Calculated properties

Formula; Case; Functional; Remark; Result
free-standing (112) slab of tetragonal (P42/nmc) ZrO2 with 8 cation layers; indexed on a 3.6 × 3.6 × 5.2 Å cell, with 2 H2O taken up on each face per 37 Å² cell; LDA on r2SCAN+rVV10 geometries; "the same calculation in r2SCAN+rVV10 missed its lab check; the bare film is only metastable; it may have no barrier to the lower form; only metastable"; E_ads per H2O on the clean slab (negative if exothermic) -2.026 eV
freestanding (101)-oriented Hf0.5Zr0.5O2 thin film 8 cation layers thick, cut from the ferroelectric orthorhombic Pca2_1 phase; polar axis c, Hf and Zr in alternate planes, with 2 × (O replaced by 2 F) on each face per 37 Å² cell; r2SCAN on r2SCAN+rVV10 geometries; "not checked against measurements; includes the effect of the field from its faces' net charge; the bare film is only metastable; it may have no barrier to the lower form; only metastable"; oxygen-to-fluorine substitution energy of the bare film per O replaced by 2 F (reactant HF, byproduct H2O, negative if favorable) -2.672 eV